## alpha-quartz silicon(IV) oxide [P3221], substitutional Sc on the Si site, charge +1, spin 1, about C1 symmetry, nucleus: Sc with 5 O at 1.85 to 2.32 Å, part of the defect, 3.27 Å from the atom with the most spin
r²SCAN on HSE06 geometries results
remark: a lower, rearranged state exists
net spin on the atom (in its Voronoi cell): -0.016 electrons

## fcc Ir [Fm-3m], (111) top surface, current along [10-1], single crystal with fully diffuse surfaces
r²SCAN + a Boltzmann size-effect model results
remark: not checked against measurements
square-wire resistivity at 295 K (5 nm wide): 10.3 μΩ cm
square-wire resistivity at 295 K (10 nm wide): 7.60 μΩ cm
square-wire resistivity at 295 K (20 nm wide): 6.13 μΩ cm

## freestanding (-111)-oriented monoclinic Hf0.5Zr0.5O2 (P21/c) thin film with a thickness of 5 cation layers, 44 Å² in-plane cell with alternate Hf and Zr layers, 4 O removed and 4 NH substituted at each of the two surfaces
r²SCAN+rVV10 results
remark: not checked against measurements; sensitive to the arrangement of H
change from the bulk in the spacing between cation layers 1 and 2 (counted from the face with the higher vacuum level): -0.6 %
change from the bulk in the spacing between cation layers 2 and 3 (counted from the face with the higher vacuum level): 0.5 %
change from the bulk in the spacing between cation layers 3 and 4 (counted from the face with the higher vacuum level): 0.3 %
change from the bulk in the spacing between cation layers 4 and 5 (counted from the face with the higher vacuum level): -0.7 %

## the gas-phase protolysis ScCp3 + HCl → ScCp2Cl + CpH
ωB97X-D3(BJ) results
Sc-C distance (reacting bond in the first reactant): 2.51 Å
Sc-C Mayer bond order (reacting bond in the first reactant): 1.66
Hirshfeld charge on the Sc in the first reactant: 0.43 e
H-Cl distance (reacting bond in the second reactant): 1.28 Å
H-Cl Mayer bond order (reacting bond in the second reactant): 0.99

## SiClN(CH3)2* -> SiN(CH3)2* + Cl* on δ-Ni2Si(100) with Ni termination, in the b < a < c setting
optB88-vdW//rev-vdW-DF2 results
remark: the same calculation in rev-vdW-DF2 missed its lab check
activation barrier from the adsorbed reactant: 0.39 eV

## gaseous NHSiMe3⁻, singlet, anion of: trimethylsilylaminyl radical
ωB97X-D3(BJ) results
C-H bond length: 1.105 Å
shortest Si-C bond length: 1.902 Å
longest Si-C bond length: 1.923 Å
Si-N distance: 1.657 Å
N-H bond length: 1.016 Å

## β-Si3N4(0001) with 6.0 OH and 6.0 NH per nm², carrying the product of O-H* + Ru(tmm)(CO)3 → O-Ru(CO)3(tmm·H)*, reaction Ru(CO)3(tmm·H)* + H2 → RuH(CO)3(tmm·H)* + H* (with that H on an atom that held the fragment), 1.50 nm² slab cell, gas phase at 10 Pa
transition-state theory on HSE06-D3(BJ)//r²SCAN+rVV10 results
remark: not checked against measurements; the product can fall back, so it assumes a further step that takes 1 s; the slab has a lower form; with estimated vibrations
log10 of the net rate per site in s⁻¹, ignoring competing reactions (150 °C): -7.8
log10 of the net rate per site in s⁻¹, ignoring competing reactions (250 °C): -7.9
log10 of the net rate per site in s⁻¹, ignoring competing reactions (350 °C): -8.0
log10 of the net rate per site in s⁻¹, ignoring competing reactions (450 °C): -8.1

## CoCl2 surface with (10-14) orientation, reaction Co* + NMe3(g) → Co(NMe3)* at a top Co atom (originally bonded to 5 Cl), surface unit cell of 1.49 nm²
rev-vdW-DF2//r²SCAN+rVV10 results
remark: not checked against measurements
reaction energy of the ligand's uptake: -1.04 eV

## an O vacancy in a stack of monoclinic HfO2(001) between TaN(001) electrodes, 2.0 Å from the electrode's outer plane at interface 1, at a site bonded to 2 Hf + 1 Ta, 7.5×10¹³ per cm²
LAK results
remark: one site in one model; the defect moves or rebonds away from this site; unstable Bader basins
number of Bader electrons that the electrode gains from the defect: 1.29

## La-doped wurtzite Al0.67Sc0.33N with La on 16.7% of cation sites, (0001) epitaxial film, biaxial strain of -3%, alloy modelled by one Al24Sc16La8N48 SQS, spatially uniform P reversal passing through hexagonal BN-like layers
GGA-PBEsol results
remark: the same calculation in r2SCAN+rVV10 missed its lab check; real films switch at far lower fields
intrinsic coercive field from the path's steepest slope (forward): 36.2 MV/cm
intrinsic coercive field from the path's steepest slope (backward): 38.0 MV/cm

## 4H-carborundum, substitutional Zr on the C site, 4H polytype, C k site, charge state +2, Zr relaxed off-site, free-carrier scattering neglected, defect concentration 1×10²⁰ cm⁻³
HSE06 (partly with r²SCAN force constants) + T-matrix and Boltzmann transport results
remark: the same calculation in r2SCAN missed its lab check on dopants that give free carriers; the defect's scattering is probably a little low; from a small supercell, whose images affect the defect strongly
lattice thermal conductivity at 300 K (perpendicular to c): 118 W/(m K)
lattice thermal conductivity at 300 K (along c): 115 W/(m K)

## gas-phase dissociative ionization e⁻ + SnCl3(NEtMe) → SnCl3⁺ + NEtMe + 2 e⁻
ωB97M-V//ωB97X-D3(BJ) results
remark: not checked against measurements
thermochemical threshold energy at 0 K: 11.16 eV